At the RPBE//rev-vdW-DF2 level, CH3C(CH2)N adsorbed on Al-terminated θ-CuAl2(001) (remark: the same calculation in rev-vdW-DF2 missed its lab check) shows a ΔE_f (vs. CH4(g), NH3(g), H2(g)) of 2.96 eV.
At the r2SCAN level, N_O in amorphous In-Ga-Zn-O (In:Ga:Zn = 2:1:2) (O site originally coordinated by two Zn (2.03, 2.08 Å) and two In (2.11, 2.25 Å), Fermi level at the CBM, relative to ½N2 and ½O2) (remark: a learned potential made the glass; not checked against measurements, and a related check on crystals missed; one site in one model; in a larger cell the conduction band may take its electrons) shows an energy required to form the defect in charge state +1 of 5.08 eV.
At the HISS level, an interstitial O2 molecule in amorphous InGaZnO4 of low density (5.24 g/cm³) (at a site beside a void where it rests at charge 0 as a triplet O2 molecule, with O bonded to no metal, and O bonded to no metal, Fermi level at the conduction band minimum, against O2 gas) (remark: a learned potential made the glass; not checked against measurements, and a related check on crystals missed; without dispersion; one site in one model; includes a lasting rearrangement of the glass) shows an energy required to form the defect in charge state -1 of -0.86 eV and an energy required to form the defect in charge state -2 of -1.32 eV.
At the RPBE//rev-vdW-DF2 level, Co(cyclo[CCHCHCHCH]) adsorbed on Co(0001) (remark: the same calculation in rev-vdW-DF2 missed its lab check) shows a formation energy with Co(s), CH4(g) and H2(g) as reference states of 7.72 eV.
According to optB88-vdW//rev-vdW-DF2, CH3C(O)2CC(CH2)O on Rh(211) (remark: the same calculation in rev-vdW-DF2 missed its lab check) has a ΔE_f (vs. CH4(g), H2O(g), H2(g)) of 5.06 eV.
At the RPBE//rev-vdW-DF2 level, SiCl2OH adsorbed on Mo/Si-terminated tetragonal MoSi2(110) (remark: the same calculation in rev-vdW-DF2 missed its lab check; some starts fell apart, so it may be short-lived) shows a formation energy referenced to gas-phase H2O, SiH4, HCl and H2 of -2.54 eV.
According to RPBE//rev-vdW-DF2, adsorbed SiHF2 on Si-terminated C54-TiSi2(111) (remark: the same calculation in rev-vdW-DF2 missed its lab check) has a ΔE_f (vs. HF(g), SiH4(g), H2(g)) of -2.18 eV.
At the optB88-vdW//rev-vdW-DF2 level, SiFCH3 adsorbed on W(110) (remark: the same calculation in rev-vdW-DF2 missed its lab check) shows a formation energy referenced to gas-phase CH4, SiH4, HF and H2 of -2.22 eV.
At the r2SCAN+rVV10//rev-vdW-DF2 level, Sc(C2H4)I2 on Al/Sc-terminated Al3Sc(111) (remark: the same calculation in rev-vdW-DF2 missed its lab check) shows an E_f (vs. Sc(s), CH4(g), HI(g), H2(g)) of -3.93 eV.
At the r2SCAN+rVV10//rev-vdW-DF2 level, SiHCl on Mo(321) (remark: the same calculation in rev-vdW-DF2 missed its lab check) shows a ΔE_f (vs. SiH4(g), HCl(g), H2(g)) of -3.35 eV.
At the r2SCAN+rVV10//rev-vdW-DF2 level, ring-C6 adsorbed on Si-terminated NiSi2(111) (ring-C6: a ring of bare carbon atoms) (remark: the same calculation in rev-vdW-DF2 missed its lab check; the surface itself rearranges) shows a formation energy relative to CH4(g) and H2(g) of 15.25 eV.
At the r2SCAN level, F interstitial in amorphous In-Ga-Zn-O (In:Ga:Zn = 2:1:3) (mean over sites, E_F = E_CBM, vs. ½F2) (remark: a learned potential made the glass; not checked against measurements) shows an energy required to form the defect in charge state -1 of -2.99 eV.
According to optB88-vdW//rev-vdW-DF2, CH3NCH on Ni(111) (remark: the same calculation in rev-vdW-DF2 missed its lab check) has a ΔE_f (vs. CH4(g), NH3(g), H2(g)) of 1.84 eV.
According to r2SCAN+rVV10//rev-vdW-DF2, Ta(HN(CH3)2)(N(CH3)2)N adsorbed on N-terminated ε-TaN(10-11) (remark: the same calculation in rev-vdW-DF2 missed its lab check) has an E_f (vs. Ta(s), CH4(g), NH3(g), H2(g)) of -0.31 eV.
According to rev-vdW-DF2, NH2 on Ru(10-15) (remark: this method missed its lab check) has a formation energy relative to NH3(g) and H2(g) of -1.28 eV.
At the rev-vdW-DF2 level, Ir(cyclo[C(CH2)CHCHCHCH])(chd) adsorbed on Ir(111) (chd: 1,3-cyclohexadiene) (remark: this method missed its lab check) shows a formation energy with Ir(s), CH4(g) and H2(g) as reference states of 10.07 eV.
According to DD-PBE0, O interstitial in amorphous In-Ga-Zn-O (In:Ga:Zn = 2:3:1) (Fermi level at the CBM, chemical potential set by ½O2, site forming a peroxide-type O–O dimer in the 0 charge state, with In neighbors at 2.11 and 2.17 Å from one atom and 2.12 and 2.12 Å from the other) (remark: a learned potential made the glass; not checked against measurements, and a related check on crystals missed; a single hole may be bound too weakly; one site in one model; a lower form of another sort isn't counted) has an energy required to form the defect in charge state -1 of -0.12 eV.
At the rev-vdW-DF2 level, CH3CHC on Al-terminated Al3Ta(110) (remark: this method missed its lab check) shows a formation energy relative to CH4(g) and H2(g) of 2.96 eV.
According to HSE06, interstitial O in amorphous In-Ga-Zn oxide (In:Ga:Zn = 5:1:6) (at a site where it rests at charge 0 as a peroxide ion, with O bonded to Zn at 1.97 Å, Zn at 1.99 Å, and O bonded to In at 2.15 Å, In at 2.24 Å, Fermi level at the conduction band minimum, against ½O2) (remark: a learned potential made the glass; not checked against measurements, and a related check on crystals missed; one site in one model) has an energy required to form the defect in charge state 0 of 0.88 eV and an energy required to form the defect in charge state -2 of 0.03 eV.
At the HISS level, an N vacancy near the interface of Si3N4 on the polar faces of Al0.25Ga0.75N (5.3 Å into the amorphous Si3N4 from interface 2, the N face, (000-1), of Al0.25Ga0.75N against Si3N4, at a site bonded to 3 Si, Fermi level at the VBM of Al0.25Ga0.75N, against N2 molecules) (remark: one site in one model; a lower state of another sort isn't counted; not checked against measurements) shows a formation energy of the 0 charge state of 3.27 eV.
According to rev-vdW-DF2, CH3CH(CH2)NC(CH3)NC(CH2)CH3 adsorbed on Cu(111) (remark: this method missed its lab check) has a ΔE_f (vs. CH4(g), NH3(g), H2(g)) of 7.82 eV.
According to RPBE//rev-vdW-DF2, the AlH2(N(CH3)3) adsorbate on Pt(111) (remark: the same calculation in rev-vdW-DF2 missed its lab check; a pose with a barely broken bond is lower; some starts fell apart, so it may be short-lived) has an E_f (vs. Al(s), CH4(g), NH3(g), H2(g)) of 3.91 eV.
According to r2SCAN+rVV10//rev-vdW-DF2, CH2C on Al-terminated Al3Ti(110) (remark: the same calculation in rev-vdW-DF2 missed its lab check) has a formation energy relative to CH4(g) and H2(g) of 2.61 eV.
At the optB88-vdW//rev-vdW-DF2 level, surface-bound C atom on Al-terminated RuAl(100) (remark: the same calculation in rev-vdW-DF2 missed its lab check) shows a formation energy relative to CH4(g) and H2(g) of 2.47 eV.
At the r2SCAN+rVV10//rev-vdW-DF2 level, AlI2 on Al/Ir-terminated IrAl(110) (remark: the same calculation in rev-vdW-DF2 missed its lab check; some starts fell apart, so it may be short-lived) shows a formation energy with Al(s), HI(g) and H2(g) as reference states of -4.52 eV.
According to optB88-vdW//rev-vdW-DF2, Ti(NH3)Cl on N/Ti-terminated TiN(100) (remark: the same calculation in rev-vdW-DF2 missed its lab check) has an E_f (vs. Ti(s), HCl(g), NH3(g), H2(g)) of -2.01 eV.
At the HSE06 level, F interstitial in amorphous In-Ga-Zn-O (In:Ga:Zn = 1:1:4) (fluoride site in the -1 state, F–cation distances 2.05 Å (Ga) and 2.22 Å (In), E_F at the CB edge, ref. ½F2) (remark: a learned potential made the glass; not checked against measurements; one site in one model; includes a lasting rearrangement of the glass) shows an energy required to form the defect in charge state -1 of -3.17 eV.
At the HSE06 (relaxed in HSE06) level, fluorine interstitial defect in a-Ga-Zn-O, Ga/Zn = 1/2 (site where it relaxes to a fluoride ion in the -1 charge state, d(F–Ga) = 1.95 Å, d(F–Zn) = 2.32, 2.35 Å, E_F = E_C, μ_F = ½E(F2)) (remark: a learned potential made the glass; not checked against measurements; one site in one model) shows an energy required to form the defect in charge state -1 of -3.04 eV.
According to RPBE//rev-vdW-DF2, Mo(HN(CH3)2)(N(CH3)2)2(NH) adsorbed on Mo/N-terminated β-Mo2N(001) (remark: the same calculation in rev-vdW-DF2 missed its lab check) has an E_f (vs. Mo(s), CH4(g), NH3(g), H2(g)) of 6.63 eV.
According to r2SCAN, missing O atom near the interface of amorphous Al2O3 with amorphous InGa3Zn2O8 (d = 3.9 Å from interface 2 into a-InGa3Zn2O8, first shell 2 Ga / 1 Zn, E_F = E_V (a-InGa3Zn2O8), μ ref. O2 molecule) (remark: one site in one model; not checked against measurements) has a formation energy of the +1 charge state of 2.86 eV and a formation energy of the 0 charge state of 3.91 eV.
According to r2SCAN+rVV10//rev-vdW-DF2, SiBr on Si-terminated TiSi(210) (b < c < a setting) (remark: the same calculation in rev-vdW-DF2 missed its lab check; some starts fell apart, so it may be short-lived) has a ΔE_f (vs. SiH4(g), HBr(g), H2(g)) of -1.14 eV.
At the RPBE//rev-vdW-DF2 level, OSiO on Al/Ni-terminated NiAl(110) (remark: the same calculation in rev-vdW-DF2 missed its lab check) shows a ΔE_f (vs. H2O(g), SiH4(g), H2(g)) of -1.56 eV.